Calculated properties

Ti4SiO (P2/m) by DFT (r2SCAN) → lowest Γ-point phonon frequency excluding acoustic modes (imaginary reported as negative) -26.27 cm⁻¹
Cd5MgS6 (C2/m) by DFT (r2SCAN) (remark: doubtful) → orientationally averaged electronic relative permittivity εr,∞ 7.228, static refractive index n(0) averaged over directions 2.688
Ge1 Ni1 Sc1 (P-62m) by DFT (PBEsol) → mean density of states in a window of roughly ±0.2 eV centred on EF 0.580 states/eV per atom, GH 75.70 GPa, VRH-averaged elastic modulus E 191.6 GPa, second-order elastic constant C11 220.7 GPa, second-order elastic constant C12 76.48 GPa, second-order elastic constant C13 102.8 GPa
Ag1 Au5 (P-62m) by EAM (force field) → lowest Γ-point phonon frequency excluding acoustic modes (imaginary reported as negative) 51.14 cm⁻¹
ordered Hf0.5Ti0.5Se2 (P2/m), -1% biaxial strain parallel to (100) by rVV10 → lowest Γ-point phonon frequency excluding acoustic modes (imaginary reported as negative) -82.12 cm⁻¹
ordered SnPbS0.5Se1.5 (R3m) by DFT (r2SCAN) → computed band gap 0.28 eV
Bi1 In1 Ti6 (P-6m2) by DFT (PBEsol) → lowest Γ-point phonon frequency excluding acoustic modes (imaginary reported as negative) 68.61 cm⁻¹
ordered Sn0.9Si0.1 (R3m), +1% biaxial strain parallel to (0001) by DFT (PBEsol) → mean atomic volume 33.8 Å³/atom
Cl1 H1 Na2 O1 (P21/m) by DFT (r2SCAN) → lowest Γ-point phonon frequency excluding acoustic modes (imaginary reported as negative) 72.97 cm⁻¹, orientationally averaged electronic relative permittivity εr,∞ 2.345, static refractive index n(0) averaged over directions 1.531
O2 Sc2 Se1 (P-3m1) by HSE06+BSE → refractive index n at 589 nm with electron-hole interaction 2.726
Ge2 La1 O8 Ta1 (I-4m2) by mTASK → effective mass of electrons 2.75 m_0
LaZnPO (R-3m) by DFT (r2SCAN) → E_f -2.09 eV atom⁻¹
Sb1 Sr1 Zr1 (I4/mmm) by hybrid DFT (HSE06) → E_f -0.79 eV atom⁻¹
Au1 In1 Pd2 Sn1 (P3m1) by MACE-MPA-0 (machine-learned potential) → second-order elastic constant C44 18.64 GPa, Voigt-Reuss-Hill Poisson ratio ν_VRH 0.376, vL (polycrystal) 3.323 km/s, shear sound speed (polycrystalline) 1.482 km/s, Debye characteristic temperature from elastic data 183.3 K
BaSrSi (F-43m) by DFT (r2SCAN) → bulk modulus B 26 GPa
RhB2 (Pmmn) by DFT (r2SCAN) → mean atomic volume 9.2 Å³/atom